We ran r²SCAN on orthorhombic CoSc2As (Amm2) and found that its magnetic moment per atom is 0.00 μB/atom. When orthorhombic Sn2Rh2Ti (Pmmn) is calculated with r²SCAN, the magnetic moment per atom is 0.06 μB/atom. When Ce3NS3 (Pnma) is calculated with r²SCAN, the magnetic moment per atom is 0.43 μB/atom. We ran r²SCAN on hexagonal VTaB4 (P6/mmm) and found that its magnetic moment per atom is 0.00 μB/atom. We ran r²SCAN on tetragonal GaCo4Fe3 (P4/mmm) and found that its magnetic moment per atom is 1.87 μB/atom. When tetragonal SnZr2Sc (P4/mmm) is calculated with r²SCAN, the magnetic moment per atom is 0.00 μB/atom. When monoclinic AuZnCuF6 (C2/c) is calculated with r²SCAN, the magnetic moment per atom is 0.00 μB/atom. When monoclinic UMnTl2Te4 (P2/m) is calculated with r2SCAN+rVV10, the magnetic moment per atom is 0.88 μB/atom. We ran r2SCAN+U on MgNi2O4 (Pnma) and found that its magnetic moment per atom is 0.29 μB/atom. When Cu2NiSnSe4 (P1) is calculated with r²SCAN, the magnetic moment per atom is 0.00 μB/atom. We ran r2SCAN+U on Tl2CdNiF6 (Fm-3m) and found that its magnetic moment per atom is 0.00 μB/atom. We ran r²SCAN on Rb2YOs3O12 (R-3m) and found that its magnetic moment per atom is 0.10 μB/atom.